Computed values

* VCoSi [Pnma], shear strain of +1.8% between the [100] and [010] directions: vdW-DF-cx density of states within about 0.4 eV of the Fermi energy 0.735 states/eV per atom